We ran transition-state theory on RPBE with r²SCAN+rVV10's prefactor on a single Ir adatom at an Ta-substituted B-type step of Ir(111), with every second edge atom replaced by Ta (remark: the same calculation in r2SCAN+rVV10 missed its lab check on barriers; the added element's arrangement is assumed) and found that its hopping rate per path for step descent at 25 °C is 110000 s⁻¹, its hopping rate per path for step descent at 100 °C is 3.2e+06 s⁻¹, its hopping rate per path for step descent at 250 °C is 1.5e+08 s⁻¹ and its hopping rate per path for step descent at 400 °C is 1.2e+09 s⁻¹.

When a single Cu adatom at a close-packed step on Cu(100) with 50% Ag in the edge row, at every other site is calculated with transition-state theory on r²SCAN+rVV10 (remark: this method missed its lab check on barriers; the adatom is metastable, as it's lower once it enters or rearranges the surface; the added element's arrangement is assumed), the hopping rate per path for step descent at 25 °C is 0.0021 s⁻¹, the hopping rate per path for step descent at 100 °C is 2.6 s⁻¹, the hopping rate per path for step descent at 250 °C is 8300 s⁻¹ and the hopping rate per path for step descent at 400 °C is 730000 s⁻¹.

We ran transition-state theory on r²SCAN+rVV10 with PBEsol's prefactor on a single Ru adatom at a square-microfaceted A step of Ru(0001) whose edge has In in every third site (remark: this method missed its lab check on barriers; the adatom is metastable, as it's lower once it enters or rearranges the surface; the slab's magnetism may be an artefact; the added element's arrangement is assumed) and found that its hopping rate per path for step descent at 25 °C is 0.075 s⁻¹, its hopping rate per path for step descent at 100 °C is 44 s⁻¹, its hopping rate per path for step descent at 250 °C is 63000 s⁻¹ and its hopping rate per path for step descent at 400 °C is 3.5e+06 s⁻¹.

We ran transition-state theory on r²SCAN+rVV10 with PBEsol's prefactor on a single Ru adatom at a square-microfacet (A-type) step on the Rh(111) surface (remark: this method missed its lab check on barriers; functionals disagree on its spin; the slab's magnetism may be an artefact) and found that its hopping rate per path for step descent at 25 °C is 220 s⁻¹, its hopping rate per path for step descent at 100 °C is 25000 s⁻¹, its hopping rate per path for step descent at 250 °C is 5.5e+06 s⁻¹ and its hopping rate per path for step descent at 400 °C is 1.1e+08 s⁻¹.

When a single Mo adatom at a close-packed step on Mo(110) with 50% Zn in the edge row, at every other site is calculated with transition-state theory on r²SCAN+rVV10 (remark: this method missed its lab check on barriers; the adatom is metastable, as it's lower once it enters or rearranges the surface; the slab's magnetism may be an artefact; the added element's arrangement is assumed), the hopping rate per path for step descent at 25 °C is 2e-21 s⁻¹, the hopping rate per path for step descent at 100 °C is 1.1e-14 s⁻¹, the hopping rate per path for step descent at 250 °C is 5.3e-07 s⁻¹ and the hopping rate per path for step descent at 400 °C is 0.0095 s⁻¹.

When a single Co adatom at a square-microfacet (A-type) step on the Al(111) surface is calculated with transition-state theory on PBEsol with r²SCAN+rVV10's prefactor (remark: the same calculation in r2SCAN+rVV10 missed its lab check on barriers; the adatom is metastable, as it's lower once it enters or rearranges the surface), the hopping rate per path for step descent at 25 °C is 1.7e-08 s⁻¹, the hopping rate per path for step descent at 100 °C is 0.00020 s⁻¹, the hopping rate per path for step descent at 250 °C is 8.9 s⁻¹ and the hopping rate per path for step descent at 400 °C is 3300 s⁻¹.